First-principles data

r2SCAN+rVV10 predicts that the reaction SiCl2(g) + Cl* → SiCl3* (insertion in a surface bond) at a surface Si atom on Cl-covered Si(001)-2×1, strained by +1.5% in its plane (2.44 nm² cell) (remark: not checked against measurements) has a ΔE_ads before reaction (negative if bound) of -0.28 eV and a product energy referenced to the separated reactants of -1.77 eV.
ωB97M-V//r2SCAN+rVV10 gives the etch step (*NH)2(*O)SiF + HCl(g) → (*NH)(*O)SiClF···*NH2 (HCl adding across the Si-N back bond; NH in place of two of the site's O neighbours) on α-cristobalite SiO2(101) with 4.9 single silanols per nm² (1.63 nm² cell) (remark: not checked against measurements) an adsorption energy of the reactant in the initial state, negative when bound of -0.27 eV and an energy of reaction, separated reactants to product of 0.01 eV.